Simulation summary

PBEsol predicts that orthorhombic Sn4NiCuZrHf (Pmm2) has an enthalpy of formation of -0.4 eV/atom.
HSE06 gives orthorhombic Rh-Co compound RhCo3 (Imm2) (remark: doubtful: it includes the strain energy of another functional's geometry) an enthalpy of formation of 0.0 eV/atom.
r2SCAN gives SrYCuS2Se (Cmcm) an enthalpy of formation of -1.9 eV/atom.
PET-OMAD-S (machine-learned potential) predicts that monoclinic GaAlIn8P6Sb4 (C2) has an enthalpy of formation of -0.1 eV/atom.
MACE-MPA-0 (machine-learned potential) predicts that monoclinic Cr-Pd-Zn compound CrPd2Zn6 (C2/m) has an enthalpy of formation of -0.2 eV/atom.
r²SCAN+rVV10 predicts that monoclinic Be2Si2P3As (Pm) (P1 ordering, 50% unlike pairs) (remark: doubtful: it includes the strain energy of another functional's geometry) has an enthalpy of formation of -0.3 eV/atom.
MACE-MPA-0 (machine-learned potential) gives trigonal KFeAlH6 (potassium iron aluminum hydride) (P312) an enthalpy of formation of -0.3 eV/atom.
r2SCAN gives rhombohedral VSiO2 (R-3m) an enthalpy of formation of -1.8 eV/atom.
rVV10 gives rhombohedral Mo2Se3Te (R3m) an enthalpy of formation of -0.5 eV/atom.
PBEsol+D3(BJ) predicts that trigonal Zn3Pb3Se4Te2 (P3m1) (remark: doubtful: it includes the strain energy of another functional's geometry) has an enthalpy of formation of -0.3 eV/atom.
r²SCAN+D4 gives HgF (I4/mmm) (remark: doubtful: it includes the strain energy of another functional's geometry) an enthalpy of formation of -1.4 eV/atom. When it is measured, the formation enthalpy is -242.7 kJ/mol (tetragonal, 298 K).
SevenNet-0 (machine-learned potential) predicts that Y2Cu2Al (Cmmm) has an enthalpy of formation of -0.4 eV/atom.
PBEsol gives orthorhombic CuHg2GaSe4 (copper mercury gallium selenide) (Aem2) an enthalpy of formation of -0.3 eV/atom.
r2SCAN predicts that TaW2Ti4Cr2 (C2/m) has an enthalpy of formation of 0.1 eV/atom.
r2SCAN gives orthorhombic Au3InSb2 (gold indium antimonide) (Cmcm) an enthalpy of formation of -0.1 eV/atom.
BEEF-vdW gives orthorhombic SnAu2S2Se (Cmc2_1) (remark: doubtful: it relaxed to a cell whose proportions differ from the given one's by over 8%) an enthalpy of formation of -0.2 eV/atom.